First-principles data

Within r²SCAN+D4, anatase titanium dioxide [I41/amd] (remark: the highest polar mode's) is found to have a TO phonon wavenumber at the Brillouin zone centre of 432 1/cm.

Within RPBE, NiWO4 (nickel tungstate) [P2/c] (remark: the highest polar mode's) is found to have a TO phonon wavenumber at the Brillouin zone centre of 791 1/cm.